Simulation summary

| Crystal | Symmetry | Case | Functional | Remark | Result | measured |
|---|---|---|---|---|---|---|
| Pd2CuSn | Fm-3m | at 4 GPa | DFT (r2SCAN) | - | V/N 15.0 Å^3/atom | - |
| GaCd2AgTe4 | I-42m, No. 121 | - | MACE-MPA-0 (machine-learned potential) | - | shear modulus (VRH average) 12.84 GPa; polycrystalline Young's modulus (Hill) 34.24 GPa; elastic modulus C11 45.39 GPa; elastic modulus C12 28.72 GPa; elastic modulus C13 29.61 GPa; elastic modulus C33 42.10 GPa | - |
| Sn8Fe | P-62m, No. 189 | - | DFT-PBEsol | - | formation energy per atom 0.01 eV per atom | - |
| Cu3Al2 | R-3m, No. 166 | - | DFT (r2SCAN) | - | incompressibility 126 GPa | - |
| BaF2 | P4/nmm, No. 129 | - | hybrid DFT (HSE06) | - | ρ 5.276 g cm⁻³; ⟨d_NN⟩ 2.608 Å; lattice parameter a 4.048 Å; cell length c 6.734 Å; mean bond length between the Ba site and its 9 nearest neighbours 2.773 Å | BaF2 (fluorite, Fm-3m): density 4.83 g/cm³ |
| Al3Co2Mn | P4/mmm, No. 123 | - | PBEsol+DMFT | - | largest local d moment surviving at long times in the paramagnet 1.993 Bohr magnetons; largest instantaneous d-shell magnetic moment 2.586 Bohr magnetons | - |
| Ag6CuSb2 | P-62m, No. 189 | - | SG4 | doubtful: the k-mesh, or the interpolation on it, may be too coarse | mean density of states in a window of roughly ±0.2 eV centred on E_F 0.290 states/eV per atom | - |
| Cu4PbGeS4Se2 | Cm | - | DFT-PBEsol | - | V/N 20.2 Å^3/atom | - |
| LiNi3 | I4/mmm, No. 139 | - | vdW-DF | - | theoretical bandgap 0.00 eV | - |
| GaIn2Ti9N3 | P-3m1, No. 164 | - | LAK | doubtful: it includes the strain energy of another functional's geometry | formation energy per atom -0.89 eV per atom | - |
| Al5CoIr4 | P4/mmm, No. 123 | - | DFT (r2SCAN) | - | lattice parameter a 2.970 Å; cell length c 14.78 Å; ρ 12.27 g cm⁻³; ⟨d_NN⟩ 2.550 Å; minimum first-shell distance around Ir 2.573 Å; distance from iridium to the furthest atom in its first coordination sphere 3.016 Å | - |
| PbGe8C | R3m, No. 160 | - | v2-sregTM | doubtful: the k-mesh, or the interpolation on it, may be too coarse | mean density of states in a window of roughly ±0.2 eV centred on E_F 0.093 states/eV per atom | - |